Crystal; Symmetry; measured; Functional; Shear modulus [GPa]; Elastic modulus (E) [GPa]
barium yttrium ruthenium oxide (Ba3YRuO6); R-3c, #167; -; DFT-r2SCAN; 49; 128
NiCr2O7 (nickel dichromate); Cmcm, #63; -; r²SCAN+U; 13; 30
ZnB2Se4; I-4, #82; -; DFT-r2SCAN; 45; 112
B2 ScRu; Pm-3m; Young's modulus = 155 GPa (B2); DFT-r2SCAN; 57; 153
CdTe2; Pbca; -; r²SCAN+rVV10; 14; 37
Sc6O5N; C2/m; -; DFT-r2SCAN; 126; 309
intermetallic CsSnBi; P6_3mc, #186; -; DFT-r2SCAN; 12; 29
Ga12HgRb4Sb6P4; I-43m, #217; -; DFT-r2SCAN; 38; 92
cobalt zinc boride (Co7ZnB4); Cmmm, #65; -; DFT-r2SCAN; 119; 308
Zn2TeS; Cm, #8; -; DFT-r2SCAN; 30; 77
AgCrP2S6 (silver chromium thiophosphate); R3, #146; -; DFT-r2SCAN; 11; 31
Sc3SiC3; P6_3mc, #186; -; DFT-r2SCAN; 72; 185
Al3SiCN3; P3m1, #156; -; DFT-r2SCAN; 145; 355
InBiGe2Te6; R3, #146; -; r²SCAN+rVV10; 15; 37
stannite copper cadmium germanium selenide; -; -; DFT-r2SCAN; 25; 66
scandium magnesium oxide (Sc3MgO); Pm-3m, #221; -; DFT-r2SCAN; 68; 162
calcium gold silicide (CaAu2Si2); I4/mmm, #139; -; r²SCAN+rVV10; 43; 113
V2BrClF4; P2_1/m, #11; -; r²SCAN+U+rVV10; 21; 54
strontium gallium antimonide (Sr11GaSb9); Iba2, #45; -; r²SCAN+rVV10; 24; 58
Ir2GaGe; Pmn21; -; DFT-PBEsol; 47; 128
rubidium sodium niobium selenide (RbNaNb2Se4); P2_1/m, #11; -; r²SCAN+rVV10; 35; 88
AlS; P2/m; -; DFT-r2SCAN; 12; 32
Ga4GeO4; I-4, #82; -; DFT-r2SCAN; 37; 97
Cu2MoO4; I-42d; -; r²SCAN+U; 13; 37
calcium metagermanate wollastonite; -; CaGeO3 (perovskite, Pnma): shear modulus = 109 GPa (isotropic aggregate); DFT-r2SCAN; 41; 107
Ge2As2Se5; P-3m1, #164; -; r²SCAN+D4; 25; 63
Au2SnSb; P4/mmm; -; DFT-r2SCAN; 19; 53
YLuAsTe; R3m, #160; -; r²SCAN+rVV10; 50; 123
ZrMgSc2B4N2; R-3m, #166; -; DFT-r2SCAN; 161; 375
cadmium zinc manganese sulfide (CdZn3Mn4S8); P-4, #81; -; DFT-r2SCAN; 23; 61
KNaAl2Te4; P4/mcc; -; DFT-r2SCAN; 13; 32
rubidium copper tantalum telluride (Rb2CuTaTe4); Fddd, #70; -; r²SCAN+rVV10; 5.9; 16